DFT-r2SCAN run on monoclinic EuRu(PO4)2 (No. 12) finished: volume per atom = 12.4 Å^3/atom